Calculated properties

Calculations on CaLaFe2O6 (Pmn21) with HISS yield a maximum site-projected spin moment of 4.004 μ_B.